DFT results

formula	space group	case	functional	remark	result	expt.
GaB2As2Sb	Imm2	(100) surface, 3.5 Å film	r²SCAN+SOC	-	E_vac − E_VBM 5.1 eV	-
Hf3ZrC2N2	P4mm	P substituting for C (next to 5 Hf and 1 Zr), 1 in 8	DFT-PBEsol	-	unit-cell parameter a 3.256 angstrom; unit-cell parameter c 9.225 angstrom; average distance from the dopant site to its 6 nearest neighbors 2.417 angstrom; volumetric strain based on volume per atom 2.677 %	-
Zr2Ni4GaSb(10-10)	P-3m1, No. 164	3.6 Å film	mTASK	-	theoretical VBM–CBM gap 0.0 eV	-
Pd4Cu3In2(010)	C2/m, No. 12	4.0 Å film	DFT-PBEsol	-	N(E) within ~0.2 eV of EF 0.543 states/eV per atom	-
Ti2Mo2AlC3	P3m1, No. 156	-	SevenNet-0 (machine-learned potential)	-	G_Hill 68.37 GPa; Young's modulus E in the Hill approximation 182.2 GPa; elastic modulus C11 274.7 GPa; elastic modulus C12 133.3 GPa; elastic modulus C13 135.6 GPa; elastic modulus C33 269.3 GPa	Ti2Mo2AlC3 (P63/mmc): Young's modulus 374.15 GPa (polycrystal, hot-pressed, 99% dense)
Ag2CdGeSe3Te(010)	Cm, No. 8	12.6 Å film	DFT-HSE06	-	theoretical Eg (direct) 1.626 eV	-
YScGa2N4	P2/m	neutral N-on-Sc antisite, 32-atom cell	r²SCAN+D3(BJ)+SOC	-	theoretical widest gap in the density of states around EF 1.751 eV; theoretical energy gap between occupied and unoccupied states 1.751 eV	-
Sr2ZrMnO6	Fm-3m, No. 225	-	DFT-HSE06	not the ground state	cell volume per atom 12 Å3/atom	-
AgGa2S3I	Cm, No. 8	P dopant on a S site (P_S) (next to 2 Ag and 2 Ga), 1 in 15	DFT (LDA)	-	total magnetization of the cell 1 μ_B; largest single-site spin moment (m_max) 0.475 μ_B	-
Ga2Al3N3P2	R3m	-	optB86b-vdW	-	N(E) within ~0.4 eV of EF 0.080 states/eV per atom	-
Fr2MgF4	I4/mmm	(100) surface, 6.3 Å film	DFT-PBEsol	-	γ_surf 0.3 J/m^2	-
TiW2	Fd-3m, No. 227	neutral vacancy on the W sublattice (V_W), 24-atom cell	LAK	-	N(E) within ~0.4 eV of EF 0.687 states/eV per atom	-
SrSc4Ni5(110)	P4/mmm, No. 123	4.5 Å film	r²SCAN+rVV10	-	γ_surf 1.3 J/m^2	-
Ba5B4O10F2	C2/c, No. 15	Si dopant on a B site (Si_B) (site 2 of 2), 1 in 8	DFT-r2SCAN	doubtful: the cell isn't fully relaxed	total magnetization of the cell 1 μ_B; largest single-site spin moment (m_max) 0.090 μ_B	-
ordered Zr2FePtSb1.5As0.5	C2, No. 5	-	MS0	doubtful: it includes the strain energy of another functional's geometry	enthalpy of formation -0.9 eV per atom	-
NbSnSe4	C2/m, No. 12	-	DFT (LDA)	-	theoretical VBM–CBM gap 0.0 eV	-
Ti2Ni3Si4	Cmce, No. 64	-	BEEF-vdW	-	N(E) within ~0.4 eV of EF 0.482 states/eV per atom	-
Y3AuZn2	P-3m1	(11-20) surface, 5.0 Å film	DFT-HSE06	-	E_vac − EF 3.4 eV	-
Nb2VAu(110)	P4/mmm, No. 123	9.1 Å film	r²SCAN+SOC	-	γ_surf 2.0 J/m^2	-
LiCa2TcH6	Fm-3m	neutral Tc-on-Li antisite, 40-atom cell	DD-RSH-CAM	-	theoretical widest gap in the density of states around EF 3.350 eV; theoretical energy gap between occupied and unoccupied states 3.350 eV	-
Mg2NiO3	P-3m1, No. 164	-	DFT-r2SCAN	-	largest single-site spin moment (m_max) 1.667 μ_B	-
BaCaZnIn	F-43m, No. 216	-	PET-OMat-S (machine-learned potential)	-	lowest zone-centre optic mode frequency (negative when imaginary) 55.20 cm-1	-
zircon gadolinium vanadate	-	Ag dopant on a vanadium site (Ag_V), 1 in 6	DFT-r2SCAN	-	total magnetization of the cell 44 μ_B; largest single-site spin moment (m_max) 6.937 μ_B	-
Al5As3Se3	Pmm2, No. 25	-	DFT-r2SCAN	-	unit-cell parameter a 3.951 angstrom; lattice parameter b 11.84 angstrom; unit-cell parameter c 5.659 angstrom; crystal density 3.743 g/cm3; nearest-neighbor distance averaged over all atoms 2.401 angstrom; avg. distance from Al to its 4 NNs 2.437 angstrom	-
Ca2PtAl3	P63/mmc, No. 194	neutral vacancy on the Pt sublattice (V_Pt), 36-atom cell, from the pure elements	DFT-r2SCAN	-	formation enthalpy 4.4 eV	-
Ba7Tl12Zn2S14	P1, No. 1	middle pair	HISS	doubtful: it includes the strain energy of another functional's geometry	defect–defect interaction energy (negative if attractive) -0.613 eV	-
Sr2Au3Ga6	P31m, No. 157	neutral vacancy on the Ga sublattice (V_Ga) (4-fold site), 33-atom cell	DFT-HSE06	-	N(E) within ~0.4 eV of EF 0.366 states/eV per atom	-
InAl2PSb2(11-20)	P3m1, No. 156	6.4 Å film	DFT-r2SCAN	-	electron affinity 4.7 eV	-
SnPt4S10	P-1, No. 2	Fe dopant on a Pt site (Fe_Pt) (site 2 of 2), 1 in 8	DFT-r2SCAN	doubtful: it includes the strain energy of another functional's geometry	ΔE_sub 0.7 eV	-
LaNiIn	P31m, No. 157	Cd dopant on an In site (Cd_In), 1 in 9	DFT-r2SCAN	-	N(E) within ~0.4 eV of EF 0.693 states/eV per atom	-
CdF2	P42/mnm	Ga substituting for Cd, 1 in 8	DFT-HSE06	doubtful: it includes the strain energy of another functional's geometry	ΔE_sub 0.3 eV	-
In2GaN3	R3, No. 146	-	mBJ	-	theoretical widest gap in the density of states around EF 1.246 eV; theoretical energy gap between occupied and unoccupied states 1.246 eV	-